DFT (r2SCAN) gives K2NaCoH6 (Fm-3m) a volume of 12.0 Å³/atom.
DFT (r2SCAN) predicts that GdLiOSe (P4/nmm, #129) has a mean electron mass of 1.40 m_e.
DFT (r2SCAN) predicts that Nb₂HfSb (Cmcm, #63) has a states at the Fermi level per eV per atom of its element (Hf 5d) of 0.63, a states at the Fermi level per eV per atom of its element (Nb 4d) of 0.61, a states at the Fermi level per eV per atom of its element (Sb 5s) of 0.010 and a states at the Fermi level per eV per atom of its element (Sb 5p) of 0.070.
r²SCAN shifted to the HSE06 gap gives PuIn₂MnO₈ (Cmmm, #65) a refractive index at long wavelengths of 2.46, an electronic permittivity of 6.04, a refractive index at 589 nm of 2.78, a birefringence at long wavelengths of 0.466, a birefringence at 589 nm of 0.613 and an onset of direct absorption at 1 per μm of 2.20 eV.
r²SCAN+rVV10 gives C₉H₇ClF₃NO₄S (P1̄, #2) an energy above hull of 292 meV/atom, a cohesive energy of 4.77 eV/atom and a density of 1.88 g/cm³.
DFT (r2SCAN) predicts that NiMo₁₂Si₃ (Pmmm, #47) has a shear modulus of 139 GPa, a Young's modulus of 354 GPa, a Poisson ratio of 0.28, a density of 9.26 g/cm³, a hydrostatic bulk modulus of 265 GPa and a universal anisotropy index of 0.22.
r²SCAN+rVV10 gives GdPuSe2 (R-3m) a magnetisation of 0.16 T and a spin polarisation at Fermi level of -61 %.
DFT (r2SCAN) gives Al₂CuNi₃Ti₂ (P3m1, #156) a nearest neighbours (Ni–Al) of 2.37 Å, a nearest neighbours (Cu–Al) of 2.45 Å and a nearest neighbours (Ti–Ni) of 2.49 Å.